According to PBE+D3(BJ), tantalum selenide (TaSe2) in No. 12 has a theoretical density of 8.939 g/cm³, a mean nearest-neighbor separation of 2.557 Å, a cell length a of 13.51 Å, a b-axis lattice constant of 3.431 Å, a unit-cell edge length c of 8.642 Å and a β (conventional cell) of 109.4 °. As measured, TaSe2 (α) has a density of 8.6 g/cm³.

According to DFT (PBEsol), Al2B2N3Sb in No. 38 has a theoretical density of 3.493 g/cm³, a mean nearest-neighbor separation of 1.662 Å, a cell length a of 2.908 Å, a b-axis lattice constant of 7.669 Å, a unit-cell edge length c of 10.21 Å and a mean distance d_avg of the 2 nearest atoms from the Sb site of 2.487 Å.

According to DFT (PBEsol), MoSn3S8 in R-3m has a theoretical density of 4.327 g/cm³, a mean nearest-neighbor separation of 2.485 Å, a cell length a of 7.339 Å, a unit-cell edge length c of 17.49 Å and a mean distance d_avg of the 6 nearest atoms from the Mo site of 2.410 Å.

According to DFT (PBE), lead iron niobium oxide (Pb2FeNbO6) in No. 25 has a theoretical density of 7.444 g/cm³, a mean nearest-neighbor separation of 1.994 Å, a cell length a of 3.864 Å, a b-axis lattice constant of 7.843 Å, a unit-cell edge length c of 4.852 Å and a mean distance d_avg of the 12 nearest atoms from the Pb site of 2.966 Å. Measurements on PbNb0.5Fe0.5O3 (alloy, rhombohedral perovskite, R3m) find a density of 8.47 g/cm³ (ceramic, 298 K, X-ray density, X-ray diffraction).

According to DFT (PBE), ordered Mg0.2Zn0.8S in No. 160 has a theoretical density of 3.572 g/cm³, a mean nearest-neighbor separation of 2.364 Å, a cell length a of 3.883 Å, a unit-cell edge length c of 47.64 Å and a mean distance d_avg of the 4 nearest atoms from the S site of 2.380 Å.

At the DFT (PBE) level, ordered Hf0.5Zr0.5O2 in No. 65 shows a theoretical density of 7.166 g/cm³, a mean nearest-neighbor separation of 2.100 Å, a cell length a of 6.896 Å, a b-axis lattice constant of 6.911 Å, a unit-cell edge length c of 3.245 Å and a minimum nearest-neighbour distance for Zr of 2.112 Å.

At the DFT (PBE) level, niobium aluminum carbide (Nb5Al2C3) in No. 166 shows a theoretical density of 6.592 g/cm³, a mean nearest-neighbor separation of 2.327 Å, a cell length a of 3.120 Å, a unit-cell edge length c of 49.72 Å and a mean first-shell distance at the Nb site of 2.200 Å.

According to DFT (PBE), cadmium iron telluride (CdFeTe2) in No. 115 has a theoretical density of 5.587 g/cm³, a mean nearest-neighbor separation of 2.679 Å, a cell length a of 4.468 Å, a unit-cell edge length c of 6.306 Å and a mean distance d_avg of the 4 nearest atoms from the Fe site of 2.617 Å.

According to DFT (PBE), the Pd-Ni-Ag compound PdNiAg2 in No. 47 (antiferromagnetic order between adjacent (100) planes) has a theoretical density of 10.25 g/cm³ and a mean nearest-neighbor separation of 2.737 Å.

According to DFT (r2SCAN), aluminum phosphide (AlP) in No. 187 has a theoretical density of 2.905 g/cm³, a mean nearest-neighbor separation of 2.550 Å, a cell length a of 3.558 Å, a unit-cell edge length c of 3.022 Å and a minimum nearest-neighbour distance for Al of 2.550 Å. Experimentally, AlP (cubic, F-43m) has a density of 2.4 g/cm³ (300 K).

At the DFT (PBEsol) level, AsGa3N4 in P3m1 shows a theoretical density of 5.700 g/cm³, a mean nearest-neighbor separation of 1.955 Å, a cell length a of 3.204 Å, a unit-cell edge length c of 11.15 Å and a mean distance d_avg of the 4 nearest atoms from the As site of 2.192 Å.

According to DFT (PBEsol), Mn2OSe in R-3m has a theoretical density of 6.204 g/cm³, a mean nearest-neighbor separation of 2.313 Å, a cell length a of 3.408 Å, a unit-cell edge length c of 16.35 Å and a mean distance d_avg of the 6 nearest atoms from the O site of 2.216 Å.

According to DFT (PBE), ordered Si0.75Ge0.25O2 in No. 12 has a theoretical density of 4.667 g/cm³, a mean nearest-neighbor separation of 1.788 Å, a cell length a of 8.575 Å, a b-axis lattice constant of 5.499 Å, a unit-cell edge length c of 4.299 Å and a β (conventional cell) of 90.50 °.

At the DFT (PBE) level, tungsten selenide (WSe3) in No. 129 shows a theoretical density of 4.588 g/cm³, a mean nearest-neighbor separation of 2.360 Å, a cell length a of 6.707 Å, a unit-cell edge length c of 6.770 Å and a mean first-shell distance at the Se site of 2.417 Å.

At the DFT (PBEsol) level, B1 AgCl (P21/m starting geometry) shows a theoretical density of 5.900 g/cm³, a mean nearest-neighbor separation of 2.722 Å, a cell length a of 5.444 Å and a minimum nearest-neighbour distance for Ag of 2.722 Å. In experiments on it, the density is 5.589 g/cm³ (rock salt, 293 K, X-ray) and a = 5.549 Å (chlorargyrite, rock salt, 299 K, X-ray diffraction).

At the PBE+D3(BJ) level, WSnS3Se in Pm shows a theoretical density of 6.250 g/cm³, a mean nearest-neighbor separation of 2.464 Å, a cell length a of 6.413 Å, a b-axis lattice constant of 3.348 Å, a unit-cell edge length c of 11.82 Å and a β (conventional cell) of 90.20 °.

According to PBE+D3(BJ), zinc bismuth bromide (Zn2BiBr) in No. 160 has a theoretical density of 5.722 g/cm³, a mean nearest-neighbor separation of 2.677 Å, a cell length a of 4.541 Å and a mean distance d_avg of the 4 nearest atoms from the Bi site of 2.633 Å.

According to DFT (PBE), SbBP2 in No. 156 has a theoretical density of 4.121 g/cm³, a mean nearest-neighbor separation of 2.165 Å, a cell length a of 3.417 Å, a unit-cell edge length c of 7.754 Å and a mean distance d_avg of the 4 nearest atoms from the Sb site of 2.768 Å.

According to DFT (PBEsol), NiAu2AgSn4 in P2/m has a theoretical density of 10.32 g/cm³, a mean nearest-neighbor separation of 2.674 Å, a cell length a of 5.440 Å, a b-axis lattice constant of 4.162 Å, a unit-cell edge length c of 7.361 Å and a β (conventional cell) of 91.11 °.

At the DFT (PBE) level, ordered Ta0.75Nb0.25Ir in No. 139 shows a theoretical density of 18.11 g/cm³, a mean nearest-neighbor separation of 2.809 Å, a cell length a of 4.076 Å, a unit-cell edge length c of 15.51 Å and a mean distance d_avg of the 13 nearest atoms from the Ir site of 2.915 Å.

At the DFT (r2SCAN) level, MgZrO3 in R3c shows a theoretical density of 4.725 g/cm³, a mean nearest-neighbor separation of 2.040 Å, a cell length a of 5.288 Å, a unit-cell edge length c of 14.24 Å and a mean distance d_avg of the 6 nearest atoms from the Zr site of 2.117 Å.

According to PBE+D3(BJ), ZrW3S4Se4 in No. 156 has a theoretical density of 7.719 g/cm³, a mean nearest-neighbor separation of 2.497 Å, a cell length a of 3.295 Å, a unit-cell edge length c of 24.87 Å and a mean distance d_avg of the 6 nearest atoms from the Zr site of 2.571 Å.

At the DFT (PBE) level, tantalum lithium sulfide (TaLiS2) in No. 194 shows a theoretical density of 5.556 g/cm³, a mean nearest-neighbor separation of 2.317 Å, a cell length a of 3.378 Å, a unit-cell edge length c of 15.25 Å and a mean distance d_avg of the 2 nearest atoms from the Li site of 2.259 Å.

According to DFT (PBE), otavite (CdCO3) in R-3c has a theoretical density of 4.772 g/cm³, a mean nearest-neighbor separation of 1.504 Å, a cell length a of 4.998 Å, a unit-cell edge length c of 16.64 Å and a mean distance d_avg of the 6 nearest atoms from the Cd site of 2.335 Å. Experimentally, it has a density of 5.03 g/cm³ (otavite) and a = 4.92, c = 16.298 Å (calcite type (otavite), 299 K, X-ray diffraction).

At the DFT (PBE) level, the Ta-Mo compound TaMo in No. 65 shows a theoretical density of 13.61 g/cm³, a mean nearest-neighbor separation of 2.764 Å, a cell length a of 3.238 Å, a b-axis lattice constant of 4.659 Å, a unit-cell edge length c of 4.481 Å and a mean distance d_avg of the 14 nearest atoms from the Ta site of 2.986 Å.

According to DFT (PBE), nickel cadmium aluminum carbide (Ni6CdAlC2) in No. 123 has a theoretical density of 7.703 g/cm³, a mean nearest-neighbor separation of 2.054 Å, a cell length a of 3.812 Å, a unit-cell edge length c of 7.647 Å and a mean distance d_avg of the 12 nearest atoms from the Cd site of 2.783 Å.

According to rVV10, GeBi2S2Te2 in R3m has a theoretical density of 6.554 g/cm³, a mean nearest-neighbor separation of 2.901 Å, a cell length a of 4.220 Å, a unit-cell edge length c of 39.91 Å and a mean distance d_avg of the 6 nearest atoms from the Bi site of 3.122 Å.

At the DFT (PBEsol) level, Heusler SnNi2Mn in No. 225 (-1% uniaxial deformation along [110]) shows a theoretical density of 9.136 g/cm³, a mean nearest-neighbor separation of 2.576 Å, a shortest Mn–neighbor distance in the first coordination shell of 2.575 Å, a maximum distance from Mn to its first-shell neighbors of 2.586 Å and an average lateral strain of 0.425 %.

According to DFT-LDA, hafnium zirconium sulfide (HfZr2S6) in No. 71 has a theoretical density of 5.302 g/cm³, a mean nearest-neighbor separation of 2.645 Å, a cell length a of 4.344 Å, a b-axis lattice constant of 6.133 Å, a unit-cell edge length c of 13.01 Å and a mean distance d_avg of the 4 nearest atoms from the S site of 2.657 Å.

At the DFT (PBEsol) level, MgCd2ZnTe4 in P3m1 shows a theoretical density of 5.274 g/cm³, a mean nearest-neighbor separation of 2.738 Å, a cell length a of 4.497 Å, a unit-cell edge length c of 14.83 Å and a mean distance d_avg of the 4 nearest atoms from the Te site of 2.764 Å.

At the DFT (PBEsol) level, the Fe-Rh-Ni compound FeRhNi2 in No. 216 shows a theoretical density of 9.779 g/cm³, a mean nearest-neighbor separation of 2.479 Å, a cell length a of 5.724 Å and a mean distance d_avg of the 8 nearest atoms from the Rh site of 2.479 Å.

According to DFT (r2SCAN), tantalum niobium carbide (Ta2NbC3) in No. 189 has a theoretical density of 11.17 g/cm³, a mean nearest-neighbor separation of 2.170 Å, a cell length a of 5.296 Å, a unit-cell edge length c of 3.003 Å and a mean distance d_avg of the 5 nearest atoms from the C site of 2.190 Å.